Formula	Case	Functional	Remark	Result
TiN(111), with a full layer of O in the places of the next N, and H on one O in three	reaction Ru(PhEt)(Et-chd) → C16H21Ru* + H* (by C-H scission; Ru(PhEt)(Et-chd) = (1-ethyl-1,4-cyclohexadiene)(ethylbenzene)ruthenium), 0.93 nm² cell	r²SCAN+rVV10	crowded by its periodic images	H-O distance at the transition state (a bond that the reaction forms) 0.97 Å; C-O distance at the transition state (a bond that the reaction forms) 1.93 Å; C-H distance at the transition state (a bond that the reaction breaks) 2.75 Å; lower bound on the transition state's imaginary frequency 428 cm-1
clean copper (111) surface	reaction Ru(tmm)(CO)3 → Ru(CO)3* + tmm* (Ru(tmm)(CO)3 = tricarbonyl(trimethylenemethane)ruthenium) at a full inhibitor layer of benzenethiol (bound by PhSH → C6H5S* + ½ H2; 5.4 per nm²), less one molecule per cell,, 1.48 nm² surface unit cell, gas-phase pressure of 10 Pa	transition-state theory on r²SCAN+rVV10	not checked against measurements; a lower path may exist; from a constrained structure, not a true saddle; includes a rearrangement of the surface; the final products' energy is unknown; the inhibitors move aside, over an unknown barrier; the top may be a constrained point on the way into the layer; with estimated vibrations	log10 of the net rate per site in s⁻¹, ignoring competing reactions (150 °C) -45.9; log10 of the net rate per site in s⁻¹, ignoring competing reactions (250 °C) -37.4; log10 of the net rate per site in s⁻¹, ignoring competing reactions (350 °C) -31.5